First-principles data

HfO2 (Pca21), scandium-on-hafnium substitution paired with a scandium-on-hafnium substitution; HSE06 hybrid DFT (remark: the host may rearrange around Sc_Hf–Sc_Hf(+1); shallow levels aren't counted); maximum stable defect charge q 1 e